With r2SCAN meta-GGA, we obtain for rhombohedral BaPd6In12 (R-3m, #166) an average Bader charge of Ba of 1.30 e, an average Bader charge of Pd of -0.82 e and an average Bader charge of In of 0.30 e. With r²SCAN+rVV10, we obtain for monoclinic SnSbSe3 (P21/m, #11) an average Bader charge of Sn of 1.07 e, an average Bader charge of Sb of 0.97 e and an average Bader charge of Se of -0.68 e. With r2SCAN meta-GGA, we obtain for orthorhombic Dy5Pd2In4 (Pbam, #55) an average Bader charge of Dy of 1.41 e, an average Bader charge of Pd of -1.53 e and an average Bader charge of In of -1.00 e. Calculations on tetragonal CoPd5As (P4/mmm, #123) with r2SCAN meta-GGA yield an average Bader charge of Co of 0.64 e, an average Bader charge of Pd of -0.17 e and an average Bader charge of As of 0.20 e. With r²SCAN+rVV10, we obtain for monoclinic Tl3Hg2USe6 (C2/m, #12) an average Bader charge of Tl of 0.57 e, an average Bader charge of Hg of 0.44 e, an average Bader charge of U of 1.98 e and an average Bader charge of Se of -0.76 e. With r2SCAN meta-GGA, we obtain for orthorhombic LaNi5As2 (Immm, #71) an average Bader charge of La of 1.53 e, an average Bader charge of Ni of -0.08 e and an average Bader charge of As of -0.56 e. Calculations on ZrTiO4 (Cmmm) with r2SCAN meta-GGA yield an average Bader charge of Zr of 2.70 e, an average Bader charge of Ti of 2.39 e and an average Bader charge of O of -1.27 e. Calculations on Ti2GaN (R3m) with r2SCAN meta-GGA yield an average Bader charge of Ti of 1.40 e, an average Bader charge of Ga of -0.92 e and an average Bader charge of N of -1.89 e. Calculations on ScInSnI6 (P312) with r²SCAN+rVV10 yield an average Bader charge of Sc of 1.79 e, an average Bader charge of In of 0.68 e, an average Bader charge of Sn of 1.00 e and an average Bader charge of I of -0.58 e. With r2SCAN meta-GGA, we obtain for monoclinic Ba6Pd3Ag (P21/m, #11) an average Bader charge of Ba of 1.04 e, an average Bader charge of Pd of -1.65 e and an average Bader charge of Ag of -1.32 e. With r2SCAN meta-GGA, we obtain for cubic NiAl (P213, #198) an average Bader charge of Ni of -1.90 e and an average Bader charge of Al of 1.90 e. With r2SCAN meta-GGA, we obtain for orthorhombic La2MnGe4 (Amm2, #38) an average Bader charge of La of 1.50 e, an average Bader charge of Mn of 0.33 e and an average Bader charge of Ge of -0.83 e.